Crystal & Case & Method & Remark & Minimum energy thermochemically required for the reaction at 0 K [eV] \\
\hline
gas-phase dissociative ionization e⁻ + Mg(NMe2)(OH) → Mg(OH)⁺ + NMe2 + 2 e⁻ & - & ωB97M-V//ωB97X-D3(BJ) & not checked against measurements & 10.23 \\
gas-phase dissociative ionization e⁻ + Sn(acac) → Sn + acac⁺ (rearranged) + 2 e⁻ & acac: acetylacetonato & PBE0-D3(BJ)//ωB97X-D3(BJ) & not checked against measurements; an atom's spin-orbit lowering may be too small & 11.91 \\
electron-impact dissociative attachment of TeOCl gas forming TeO and Cl⁻ & - & ωB97M-V//ωB97X-D3(BJ) & not checked against measurements & -1.03 \\
gas-phase dissociative ionization e⁻ + MoCl3(OEt) → MoCl2(OEt) + Cl⁺ + 2 e⁻ & - & PBE0-D3(BJ)//ωB97X-D3(BJ) & not checked against measurements & 16.38 \\
gas-phase dissociative ionization e⁻ + SnMeF → SnF + CH3⁺ + 2 e⁻ & - & CCSD(T)//ωB97X-D3(BJ) & not checked against measurements & 12.23 \\
gas-phase dissociative electron attachment e⁻ + Hf(MeCp)2Me(OMe) → Hf(MeCp)Me(OMe) + MeCp⁻ & - & PBE0-D3(BJ)//ωB97X-D3(BJ) & not checked against measurements & 2.39 \\
gas-phase dissociative electron attachment e⁻ + InH2(OSiMe3) → InH(OSiMe3)⁻ + H & - & PBE0-D3(BJ)//ωB97X-D3(BJ) & not checked against measurements & 0.84 \\
gas-phase ion-pair formation e⁻ + ZnMePh → ZnMe⁺ + Ph⁻ + e⁻ & - & PBE0-D3(BJ)//ωB97X-D3(BJ) & not checked against measurements & 9.79 \\
gas-phase dissociative electron attachment e⁻ + InMe(NiPr2) → InMe⁻ + NiPr2 & - & PBE0-D3(BJ)//ωB97X-D3(BJ) & not checked against measurements & 0.78 \\
the gas-phase dissociative ionization e⁻ + CoI3 → CoI2⁺ + I + 2 e⁻ & - & r2SCAN-D4//ωB97X-D3(BJ) & not checked against measurements; includes a large, rough spin-orbit shift; a ground state's spin is unsure & 10.41 \\
gas-phase ion-pair formation e⁻ + TiCp(NH2)3 → TiCp(NH2)2⁺ + NH2⁻ + e⁻ & - & r2SCAN-D4//ωB97X-D3(BJ) & not checked against measurements & 8.78 \\
gas-phase dissociative ionization e⁻ + BH2Me → BHMe + H⁺ + 2 e⁻ & - & CCSD(T)//ωB97X-D3(BJ) & not checked against measurements & 18.03 \\
gas-phase electron-impact dissociative ionization e + LaF$_{3}$ → LaF$_{2}$⁺ + F + 2e & - & CCSD(T)//ωB97X-D3(BJ) & not checked against measurements & 12.29 \\
the gas-phase dissociative ionization e⁻ + BH3(OMe2) → BH3 + Me2O⁺ + 2 e⁻ & - & r2SCAN-D4//ωB97X-D3(BJ) & not checked against measurements & 10.29 \\
the gas-phase dissociative ionization e⁻ + InCl3(CO) → InCl3 + CO⁺ + 2 e⁻ & - & CCSD(T)//ωB97X-D3(BJ) & not checked against measurements & 14.34 \\
the gas-phase dissociative electron attachment e⁻ + GeCpMe3 → GeCpMe2⁻ (rearranged) + CH3 & - & ωB97M-V//ωB97X-D3(BJ) & not checked against measurements & 1.64 \\